Calculated properties

[rev-vdW-DF2] Al-for-Sn substitution in suspended single-layer SnSe with puckered (phosphorene-like) structure (remark: a lower bound, as the guest's own compounds aren't counted; not checked against measurements): formation energy at q = 0 under tin-rich conditions with face-centered cubic aluminum as the Al source = 0.07 eV, formation energy at q = 0 under selenium-rich conditions with face-centered cubic aluminum as the Al source = -0.62 eV
[ωB97X-D3(BJ)] intermediate of the gas-phase ligand exchange Ti(CH3CH(CH3)O)4 + BH3 → TiH(CH3CH(CH3)O)3 + BH2OCH(CH3)2, singlet spin state, old bonds retained alongside the new: B–O separation for the bond created by the reaction = 1.55 Å, B-O Mayer bond order (bond formed by the reaction) = 0.60
[r²SCAN] non-crystalline Ga-Zn oxide of metal composition Ga:Zn = 1:1, Zn atom (bonded to 4 O; to 3 O without the defect; 2.19 Å from the defect) at interstitial H (charge -1; as a hydroxyl; nearest metals Zn at 2.2 Å, Zn at 2.3 Å, Ga at 2.4 Å, Ga at 2.5 Å and Zn at 2.6 Å) (remark: not checked against measurements; a learned potential made the glass; metals trap two of the electrons; includes a lasting rearrangement of the glass; without the cell's charged background, about 0.2 eV higher per unit of positive charge; with the core hole its sign may differ): initial-state zinc 1s core-electron binding energy minus its mean value in the film without defects = -0.09 eV, Zn 1s binding energy shift in the initial-state approximation, relative to the same atom without the defect = -0.71 eV
[r²SCAN] tungsten (W) (space group Pm-3n, #223), A15 structure, (001)[110] shear, all other stress components relaxed: shear stress based on instantaneous area at a shear strain γ of 21% = 19.5 GPa, shear stress based on instantaneous area at a shear strain γ of 24.5% = 21.0 GPa
[HSE06 at r²SCAN's lattice] monoclinic zirconium dioxide (space group P21/c, #14), carbon dopant on an oxygen site neighboring a niobium dopant on a zirconium site, charge state +3, 3-fold coordinated O site, C1 symmetry: interatomic distance d_C–O from the defect C, averaged over 2 adjacent O atoms = 1.466 Å
[optB88-vdW//rev-vdW-DF2] Hf(NH2)F* dissociation into HfF* and NH2* on the Hf/N-terminated HfN(100) surface (remark: this method puts whole depositions too far uphill): ΔEr (each adsorbed species calculated separately) = 1.41 eV
[PBEsol] (111) face of germanium with one hydrogen atom chemisorbed on each outermost atom, band of the rock of CH3 bonded to N (mixed with the antisymmetric N-C stretch of CH3 bonded to N; the 3rd highest in wavenumber of 3 such; 6 modes per cell) at the reacting site after the step Ge-H* + Hf(NMe2)4 → Ge-Hf(NMe2)3* + HNMe2, computational cell 1.2 nm² in area (remark: the product may have lower forms): intensity-weighted average harmonic wavenumber = 1039 cm-1
[harmonic transition-state theory on rev-vdW-DF2] the reaction SiHCl3* → SiCl3* + H* on Si-terminated Mo3Si(110) precovered with 11.8 N per nm², 1.35 nm² cell (remark: this method missed its lab check on clean surfaces' barriers; the surface itself rearranges; the layer rearranges into a lower form than its reference; the layer has a lower arrangement that the search missed; counts from the reactant's rearranged layer; may include a further rebuilding of the surface): base-10 logarithm of the forward reaction rate constant in s⁻¹ at 200 °C = 7.1, base-10 logarithm of the forward reaction rate constant in s⁻¹ at 300 °C = 8.0, base-10 logarithm of the forward reaction rate constant in s⁻¹ at 400 °C = 8.6
[G0W0@ωB97X-D3(BJ)//ωB97X-D3(BJ)] gaseous TaCl2, name: tantalum dichloride (remark: not checked against measurements; a ground state's spin is unsure): ionisation energy of occupied level 1, counted from the highest, degenerate levels grouped = 8.1 eV, ionisation energy of occupied level 2, counted from the highest, degenerate levels grouped = 9.0 eV, ionisation energy of occupied level 3, counted from the highest, degenerate levels grouped = 12.2 eV, ionisation energy of occupied level 4, counted from the highest, degenerate levels grouped = 12.5 eV, ionisation energy of occupied level 5, counted from the highest, degenerate levels grouped = 12.6 eV, ionisation energy of occupied level 6, counted from the highest, degenerate levels grouped = 14.4 eV
[HSE06] zinc-blende GaP (space group F-43m), Mg on Ga's site next to Zn on Ga's site, charge -1, spin 1/2, about Cs symmetry, nucleus: P with 2 Ga at 2.32 Å, 1 Zn at 2.36 Å and 1 Mg at 2.52 Å, with the most spin (remark: probably depends on the cell's size): ∫(ρ↑ − ρ↓) dV over the atom's Voronoi cell = 0.306 electrons, atomic s spin population ρs (PAW sphere) = 0.006 electrons, site-projected net spin of p character (PAW sphere) = 0.179 electrons, d-projected spin magnetization within the atom's PAW sphere = 0.001 electrons
[r²SCAN on HSE06 geometries] 4H-silicon carbide, sulfur dopant on a carbon site neighboring a vacancy on the carbon sublattice, 4H polytype, charge +1, spin 1/2, on the hexagonal site of C and the quasi-cubic site of C, about Cs symmetry, nucleus: C with 4 Si at 1.87 to 2.01 Å, 3.46 Å from the atom with the most spin, mean of 2 alike (remark: in a test radical the isotropic part was over 25% off the all-electron value): isotropic ¹³C hyperfine coupling constant = 38.7 MHz, dipolar ¹³C hyperfine coupling constant T (A∥ = a_iso + 2T) = 4.72 MHz
[optB88-vdW//rev-vdW-DF2] N2H4* on C6H6-precovered Mo(110), 1.1 C6H6 nm⁻², slab area 1.75 × 10⁻¹⁴ cm² per cell (remark: the same calculation in rev-vdW-DF2 missed its lab check on clean surfaces; the clean surface's cell may differ in width): change in adsorption energy relative to the clean surface (positive = weaker binding) = 0.22 eV
[r²SCAN] amorphous phase of In-Ga-Zn-O with 1:4:1 cation stoichiometry, O atom (bonded to 3 Ga; 3.13 Å from the defect) at an O vacancy holding one H (charge -1; as H on metal; the missing O was bonded to 2 Ga and 1 Zn; nearest metals Ga at 1.3 Å, Ga at 1.7 Å, Zn at 2.1 Å, Ga at 3.0 Å and Ga at 3.5 Å) (remark: not checked against measurements; a learned potential made the glass; metals trap two of the electrons, and in HSE06 such forms are almost never as stable as charge +1; without the cell's charged background, about 0.2 eV higher per unit of positive charge; with the core hole its sign may differ): initial-state oxygen 1s core-electron binding energy minus its mean value in the film without defects = 0.59 eV, O 1s binding energy shift in the initial-state approximation, relative to the same atom without the defect = -0.12 eV
[HSE06] α-quartz germania (space group P3121, #152), titanium dopant on a germanium site, charge +1, spin 1/2, about C1 symmetry, nucleus: Ge with 4 O at 1.71 to 1.85 Å, 1.85 Å from the atom with the most spin (remark: a lower, rearranged state exists; the isotropic part lacks core polarization): smallest-magnitude principal value of the ⁷³Ge hyperfine tensor = 11.1 MHz, intermediate-magnitude principal value of the ⁷³Ge hyperfine tensor = 11.5 MHz, principal component of A(⁷³Ge) with the largest absolute value = 12.4 MHz
[HSE06] oxygen vacancy near the a-La2O3/a-HfO2 interface, 5.4 Å from interface 1 in a-HfO2, coordinated by 3 Hf (remark: one site in one model; a metastable level; the glass itself may hold the carrier; not converged with the cell's size; a lower structure may be missing; this method missed its lab check; includes rebonding): vertical charge transition level above the VBM of amorphous La2O3 (charge +1 → +2) = 2.33 eV, E_relax after vertical transition (+1 → +2) = 1.83 eV, mass-weighted structural difference between the equilibrium geometries in charge states +2 and +1 = 11.3 amu^½ Å
[B3LYP-D4/C-PCM] fourth transition state in the aqueous cleavage of the Si-N bond of Si(NH2)2F-NHSiH3 (a cluster model of silicon nitride) by HF2⁻ with NH4⁺, 3 further explicit waters, etchant at 1 mol/L, its parts already together, associative path; at this point: H transfer: magnitude of the imaginary wavenumber = 540 cm-1
[r²SCAN] amorphous Ga-Zn oxide (Ga:Zn = 5:1), Ga atom (bonded to 5 O; 2.90 Å from the defect) at interstitial H (charge -1; as a hydroxyl; nearest metals Ga at 2.4 Å, Ga at 2.5 Å, Zn at 2.8 Å, Ga at 2.9 Å and Ga at 3.0 Å) (remark: such values missed their lab check; a learned potential made the glass; metals trap two of the electrons; includes a lasting rearrangement of the glass): C_Q(⁷¹Ga) = 22.9 MHz, ηQ = 0.65
[r²SCAN with HSE06 band edges] PZT 50/50 (Pb2ZrTiO6) (space group R3m, #160), cobalt in an interstitial position (remark: a lower state may be missing; less sure for a partly filled d or f shell; the host's gap is unsure): (+/0) donor level above the valence band = 3.07 eV, (+/0) donor level below the conduction band = 0.81 eV
[LAK on r²SCAN geometries] amorphous In-Ga-Zn oxide (In:Ga:Zn = 5:1:6), O atom (bonded to 1 In and 3 Zn at 1.96 to 2.22 Å), defect-free, quenched sample 7 (remark: such values missed their lab check; a learned potential made the glass): ¹⁷O quadrupolar coupling constant C_Q = 2.01 MHz
[HSE06] polar o-HfO2 co-doped on the cation sublattice with Ca (3.12%) and Ta (6.25%), fully relaxed, single Hf29Ta2CaO64 SQS: ⟨ε^S⟩, static relative permittivity = 21.4, low-frequency dielectric constant along [100], the long axis, at constant strain = 18.9, low-frequency dielectric constant along [010], clamped cell = 23.5, polar-axis (c) static dielectric constant, strain-clamped = 21.9
[HSE06] gallium(III) nitride (GaN), zinc dopant on a gallium site neighboring beryllium in an interstitial position, most stable configuration of each charge state (remark: not checked against measurements): relaxation volume of the defect with charge +1, electron chemical potential at the VBM = 6.6 Å^3, relaxation volume of the defect with charge +1, electron chemical potential at the CBM = 12.7 Å^3, strain derivative of the defect formation energy, dE_f/dε, for biaxial tension in the (001) plane, q = +1, EF at the VBM = -81 meV/%, rate of change of the formation energy with uniaxial-stress tensile strain along [100], q = +1, Fermi energy at the valence band edge, lowest value over orientations = -31 meV/%, strain coefficient of the formation energy (tension positive) for uniaxial loading along [100] with free lateral relaxation, most positive over orientations, charge +1, Fermi level at EV = -21 meV/%
[ωB97M-V/SMD//B3LYP-D4 with 12 explicit outer waters and a learned potential's vibrations] the aqueous conversion of [Hf(C6H4O2)2(H2O)3] (pentagonal bipyramidal, singlet, ligand bound by 4 phenolic O) to [Hf(C6H4O2)(C6H5O2)(OH)(H2O)3] (pentagonal bipyramidal, singlet, ligand bound by 3 phenolic O, protonated at phenolic O), balanced by liquid water; ligand, in any protonation state: catecholate (remark: not checked against measurements; unsure by about 10 kJ/mol): ΔG° at 25 °C = 37.0 kJ/mol
[TASK] substitutional Zn on an Hf site near the amorphous HfO2/amorphous In3GaZn2O8 interface, 2.0 Å from interface 1 in a-HfO2, coordinated by 8 O (remark: one site in one model; includes a wider rearrangement of the stack; involves a charge at which the stack's own anions bond to each other; not converged with the cell's size; the same calculation in HSE06 missed its lab check): +2/0 trap level above the valence band edge of amorphous In3GaZn2O8 = 0.07 eV, 0/-2 trap level above the valence band edge of amorphous In3GaZn2O8 = 0.36 eV
[binary-encounter-Bethe (BEB) theory on G0W0 levels//ωB97X-D3(BJ)] gaseous Si(tBu)F2, name: (tert-butyl)difluorosilicon (remark: this method missed its lab check): maximum total ionisation cross section by electron impact = 16.2 Å²